* orthorhombic Pd$_{3}$S (No. 63), Mo dopant on a Pd site (10-fold site), 1 of 24 replaced: HSE06 hybrid DFT substitution energy E$_{sub}$ 0.95 eV